Calculated properties

r2SCAN predicts that the dilute limit of Br doping in AlV₄C₃ MAX phase has a heat of solution of bromine on the carbon sublattice of 4.98 eV, a solution energy of Br on the C site at saturation of 6.57 eV and a ΔV per Br-for-C substitution of 16.1 Å^3.